First-principles data

crystal, case, theory, remark, result
a-HfO₂ with F coverage of 6.7 nm⁻², "Si atom (bonded to H and 3 C) of intact adsorbed SiHMe3, surface coverage 0.84 nm⁻²", r²SCAN ΔSCF on r²SCAN+rVV10 geometries, "not checked against measurements; one small patch, and a learned potential made the glass; the surface is metastable, as it has a lower form", core-level Si 2p3/2 binding-energy shift (relative to Si bonded to H and 3 C in gaseous SiHMe3) 0.39 eV; initial-state part of the Si 2p3/2 shift (relative to Si bonded to H and 3 C in gaseous SiHMe3) 1.55 eV; final-state (screening) part of the Si 2p3/2 shift (relative to Si bonded to H and 3 C in gaseous SiHMe3) -1.16 eV
α-cristobalite SiO₂(101) slab with single (Q3) silanols at a coverage of 4.9 nm⁻², "Si atom (in a molecule with no bond to the surface; bonded to H, 2 O and C) of intact adsorbed SiHMe(OEt)2, surface coverage 0.61 nm⁻²", r²SCAN ΔSCF on r²SCAN+rVV10 geometries, not checked against measurements, "core-level Si 2p3/2 binding-energy shift (relative to Si bonded to H, 2 O and C in gaseous SiHMe(OEt)2) 0.59 eV; initial-state part of the Si 2p3/2 shift (relative to Si bonded to H, 2 O and C in gaseous SiHMe(OEt)2) 1.19 eV; final-state (screening) part of the Si 2p3/2 shift (relative to Si bonded to H, 2 O and C in gaseous SiHMe(OEt)2) -0.60 eV"